First-principles data

AM05 run on Ni3Ga [Pm-3m] finished: density of states within about 0.2 eV of the Fermi level = 0.974 states/eV per atom, mean Fermi velocity = 2.279 10⁵ m/s, spin polarisation near the Fermi level = -39.87 %, largest spin moment on one atom = 0.257 μB
PW91 run on HfTaC2 (hafnium tantalum carbide) [P4/mmm, #123] finished: density of states within about 0.2 eV of the Fermi level = 0.268 states/eV per atom, mean Fermi velocity = 7.907 10⁵ m/s
r²SCAN+rVV10 run on SbNbTe4 [P-6m2, #187] finished: density of states within about 0.2 eV of the Fermi level = 0.782 states/eV per atom
GGA-PBEsol run on Hf2CoNiSi2 [R3m], +1% uniaxial strain along [0001] finished: density of states within about 0.2 eV of the Fermi level = 1.225 states/eV per atom, spin polarisation near the Fermi level = -20.29 %, largest spin moment on one atom = 0.305 μB, energy relative to the unstrained cell = 0.571 meV/atom, uniaxial stress, positive in tension = 1.353 GPa
GGA-PBE run on Fe-Pt-Pd compound Fe2Pt3Pd3 [P-4m2, #115], in the Fe2Pt3Ni3 lattice finished: density of states within about 0.2 eV of the Fermi level = 1.038 states/eV per atom, spin polarisation near the Fermi level = -38.48 %, largest spin moment on one atom = 3.106 μB
GGA-PBEsol run on TiSTe, nanosheet, biaxial strain ε∥ = +1% (remark: doubtful) finished: density of states within about 0.2 eV of the Fermi level = 0.409 states/eV per atom
DFT-LDA run on Zr2N (zirconium nitride) [P42/mnm, #136] finished: density of states within about 0.2 eV of the Fermi level = 0.521 states/eV per atom
optB86b-vdW run on Ta-Ni-Al compound TaNiAl2 [I-4m2, #119], -4.5% [001] uniaxial strain, lateral dimensions fixed finished: density of states within about 0.2 eV of the Fermi level = 0.738 states/eV per atom, mean Fermi velocity = 3.177 10⁵ m/s, energy relative to the unstrained cell = 20.70 meV/atom, uniaxial stress, positive in tension = -10.15 GPa
GGA-PBE run on MoNbSSe3 [P3m1, #156], +2% [1-100] uniaxial strain, lateral dimensions fixed finished: density of states within about 0.2 eV of the Fermi level = 0.456 states/eV per atom
GGA-PBE run on Fe-Pt-Pd-Ni compound FePtPdNi [Pmmm, #47], under 4 GPa finished: density of states within about 0.2 eV of the Fermi level = 0.865 states/eV per atom, mean Fermi velocity = 3.004 10⁵ m/s, spin polarisation near the Fermi level = -58.54 %, largest spin moment on one atom = 3.160 μB
GGA-PBE run on CoTiSn [P63/mmc], +0.5% biaxial strain in the (10-10) plane finished: density of states within about 0.2 eV of the Fermi level = 0.900 states/eV per atom, energy relative to the unstrained cell = 0.325 meV/atom, mean in-plane stress, positive in tension = 0.872 GPa
DFT-LDA run on TaNb2C3 (tantalum niobium carbide) [P-3m1, #164], +3.6% [0001] uniaxial strain, lateral dimensions fixed finished: density of states within about 0.2 eV of the Fermi level = 0.354 states/eV per atom